pristine MgO(100), surface Mg atom (bonded to 5 O, and to C of the adsorbate; level with the adsorbate-free surface's top heavy atom) beside intact adsorbed AlMe3, 0.71 nm⁻² coverage; r²SCAN ΔSCF on r²SCAN+rVV10 geometries (remark: its lab check passed, but had no case like this; its calibration, in a metal, may not carry over); binding energy E_b of the magnesium 2p3/2 level with respect to the vacuum level of the surface without adsorbates (calibrated to one measured line): 53.82 eV